## chalcopyrite CuInSe₂ in #122
r2SCAN+rVV10 results
total magnetic moment per atom: 0.00 Bohr magnetons per atom

## Cr₃S₂Te₂ in #12
r2SCAN results
total magnetic moment per atom: 1.43 Bohr magnetons per atom

## Bi₄Hg₃Sb₂ in #2
r2SCAN+rVV10 results
total magnetic moment per atom: 0.00 Bohr magnetons per atom

## Na2Te2O7 in Imma
r2SCAN results
total magnetic moment per atom: 0.00 Bohr magnetons per atom

## Ni3(PO4)(P2O7) in P21/c
r2SCAN+U results
total magnetic moment per atom: 0.00 Bohr magnetons per atom

## B₄Ta₂Ti in #71
r2SCAN results
total magnetic moment per atom: 0.00 Bohr magnetons per atom

## AsS₃Sc₄ in #139
PBEsol results
total magnetic moment per atom: 0.00 Bohr magnetons per atom

## LiMnO₄P in #9
r2SCAN+U results
total magnetic moment per atom: 0.00 Bohr magnetons per atom

## montebrasite (AlHLiO₅P)
r2SCAN results
total magnetic moment per atom: 0.00 Bohr magnetons per atom

## LaS₃Sb in #33
r2SCAN results
total magnetic moment per atom: 0.00 Bohr magnetons per atom

## CoNiY in #74
r2SCAN results
total magnetic moment per atom: 0.00 Bohr magnetons per atom

## perovskite KO₃U
r2SCAN results
total magnetic moment per atom: 0.00 Bohr magnetons per atom

## FeIrMg in #74
r2SCAN results
total magnetic moment per atom: 0.00 Bohr magnetons per atom

## Ac₂MnO₅ in #62
r2SCAN+rVV10 results
total magnetic moment per atom: 0.00 Bohr magnetons per atom

## Al₄FeGd in #51
r2SCAN results
total magnetic moment per atom: 0.00 Bohr magnetons per atom

## GaNiZr in #190
r2SCAN results
total magnetic moment per atom: 0.00 Bohr magnetons per atom

## Cu₂Se₃SiTeZn in #1
r2SCAN results
total magnetic moment per atom: 0.00 Bohr magnetons per atom

## BiSc₄Te₃ in #139
r2SCAN+rVV10 results
total magnetic moment per atom: 0.00 Bohr magnetons per atom

## spinel CdMn₂O₄
r2SCAN results
total magnetic moment per atom: 0.00 Bohr magnetons per atom

## CdNi₂O₄ in #141
r2SCAN+U results
total magnetic moment per atom: 0.29 Bohr magnetons per atom

## GeMnZn in #63
r2SCAN results
total magnetic moment per atom: 0.00 Bohr magnetons per atom

## NaBaNb2O6 in P4/mmm
r2SCAN results
total magnetic moment per atom: 0.00 Bohr magnetons per atom

## Al₂GeS in #122
r2SCAN results
total magnetic moment per atom: 0.00 Bohr magnetons per atom

## Sc₂Se₂Te in #71
r2SCAN+rVV10 results
total magnetic moment per atom: 0.00 Bohr magnetons per atom

## CuF₆Sr₂ in #64
r2SCAN+U results
remark: the magnetic order is undecided
total magnetic moment per atom: 0.11 Bohr magnetons per atom

## Ruddlesden-Popper Fe₃O₁₀Sr₄
r2SCAN+U results
remark: the magnetic order is undecided
total magnetic moment per atom: 0.71 Bohr magnetons per atom

## Ir₂Sc₃ in #140
r2SCAN results
total magnetic moment per atom: 0.00 Bohr magnetons per atom

## Al₂Cr₃CuS₈ in #160
r2SCAN results
total magnetic moment per atom: 0.00 Bohr magnetons per atom

## CsRbSe₃ in #36
r2SCAN+rVV10 results
total magnetic moment per atom: 0.00 Bohr magnetons per atom

## Ag₂GeS₂Se in #36
r2SCAN+rVV10 results
total magnetic moment per atom: 0.00 Bohr magnetons per atom

## LiO₉P₃Sr in #2
r2SCAN+rVV10 results
total magnetic moment per atom: 0.00 Bohr magnetons per atom

## BeCuGaSe₃ in #9
r2SCAN+rVV10 results
total magnetic moment per atom: 0.00 Bohr magnetons per atom